Task: estimate the r²SCAN+D3(BJ) result for a sheet of ScTeI (P3m1) (4 layers) (remark: doubtful).
Answer: conduction band minimum below the vacuum level 3.61 eV

Q: What does r²SCAN+rVV10 give for a ZrSnO4(001) slab (C2/c) (5.7 Å film)?
A: The conduction band minimum below the vacuum level is 3.51 eV.

Q: What does HISS give for the (100) surface of Na2PdSe2 (Cmc21) (7.4 Å film)?
A: The conduction band minimum below the vacuum level is 2.99 eV.

Task: estimate the DFT (PBEsol) result for the (11-20) surface of CdAlSbSe (R3m) (19.5 Å film).
Answer: conduction band minimum below the vacuum level 4.25 eV

Q: What does TASK give for a Pb4AsI5(100) slab (C2/m) (9.6 Å film)?
A: The conduction band minimum below the vacuum level is 3.21 eV.

Q: What does DFT (PBEsol) give for an In3Al2P2As3(100) slab (Imm2) (8.2 Å film)?
A: The conduction band minimum below the vacuum level is 4.10 eV.

Task: estimate the HSE12s result for a BaZrN2(100) slab (P4/nmm) (10.3 Å film).
Answer: conduction band minimum below the vacuum level 1.28 eV

Task: estimate the N12 result for an InAl3PAs3(11-20) slab (P3m1) (6.1 Å film).
Answer: conduction band minimum below the vacuum level 4.15 eV